First-principles data

Within HSE06, interstitial oxygen near the interface between amorphous HfO₂ and the underlying amorphous InGaZnO₄ (3.2 Å into the amorphous HfO2 from interface 2, bonded to 1 Hf + 1 O at charge +2, bonded to 1 Ga + 2 In + 1 Zn at charge -2) (remark: one site in one model; the defect moves or rebonds away from this site; its depth differs with its charge) is found to have a net spin moment (charge state -1) of 1 μB, a length of the O atom's shortest bond, to Hf (charge state -1) of 2.011 Å, an intrinsic atomic orbital (IAO) charge of the O atom (charge state -1) of -0.84 e and a largest Hirshfeld spin of one atom, on O (charge state -1) of 0.50 μB.
the O interstitial near the SiO₂/Si(001) interface (model 2) (0.0 Å into the Si from interface 1, bonded to 2 Si at charge 0) was studied in HSE06 (remark: one site in one model; the defect moves or rebonds away from this site), where its net spin moment (charge state 0) equals 0.00 μB, its length of the O atom's shortest bond, to Si (charge state 0) equals 1.604 Å and its intrinsic atomic orbital (IAO) charge of the O atom (charge state 0) equals -0.92 e.
In on Hf's site near the interface of amorphous HfO2 on amorphous In3GaZn2O8 (2.1 Å into the amorphous HfO2 from interface 2, at a site bonded to 7 O) was studied in HSE06 (remark: one site in one model), where its net spin moment (charge state +1) equals 0.00 μB, its length of the In atom's shortest bond, to O (charge state +1) equals 2.114 Å and its intrinsic atomic orbital (IAO) charge of the In atom (charge state +1) equals 1.19 e.
Within HSE06, Al substituting for Si near the SiO₂/Al₀.₂₅Ga₀.₇₅N interfaces on both polar faces (3.8 Å into the amorphous SiO2 from interface 2, the N face, (000-1), of Al0.25Ga0.75N against SiO2, at a site bonded to 4 O) (remark: one site in one model) is found to have a net spin moment (charge state -1) of 0.00 μB, a length of the Al atom's shortest bond, to O (charge state -1) of 1.726 Å and an intrinsic atomic orbital (IAO) charge of the Al atom (charge state -1) of 1.39 e.
Within HSE06, interstitial hydrogen near the interface between amorphous Al₂O₃ and the underlying amorphous Si₃N₄ (2.4 Å into the amorphous Si3N4 from interface 2, bonded to 1 N at charge +1, bonded to 1 Si at charge -1) (remark: one site in one model; its depth differs with its charge) is found to have a net spin moment (charge state +1) of 0.00 μB, a length of the H atom's shortest bond, to N (charge state +1) of 1.012 Å and an intrinsic atomic orbital (IAO) charge of the H atom (charge state +1) of 0.34 e.
Within HSE06, a regular C-C bond with added Cl near the interface of SiO2 on the polar faces of 4H-SiC (model 4) (1.1 Å into the 4H-SiC from interface 1, the Si face, (0001), of 4H-SiC against SiO2) (remark: one site in one model; the passivant doesn't stay bonded at the defect; its depth differs with its charge) is found to have a net spin moment (charge state -1) of 0.00 μB, a length of the Cl atom's shortest bond, to Si (charge state -1) of 2.421 Å and an intrinsic atomic orbital (IAO) charge of the Cl atom (charge state -1) of -0.54 e.
an As vacancy near the As-terminated GaAs(001)/Al₂O₃ interface (9.4 Å into the GaAs from interface 1, the upper As-terminated (001) face of GaAs against Al2O3, at a site bonded to 4 Ga) was studied in HSE06 (remark: one site in one model; the defect moves or rebonds away from this site), where its net spin moment (charge state -2) equals 1 μB, its shortest distance across the vacancy, Ga-Ga (charge state -2) equals 2.52 Å and its largest Hirshfeld spin of one atom, on Ga (charge state -2) equals 0.20 μB.
Within HSE06, interstitial hydrogen near the interface between amorphous HfO₂ and the underlying amorphous Al₂O₃ (5.8 Å into the amorphous HfO2 from interface 1, bonded to 1 O at charge +1, bonded to 3 Hf at charge -1) (remark: one site in one model; its depth differs with its charge) is found to have a net spin moment (charge state -1) of 0.00 μB, a length of the H atom's shortest bond, to Hf (charge state -1) of 2.058 Å and an intrinsic atomic orbital (IAO) charge of the H atom (charge state -1) of -0.29 e.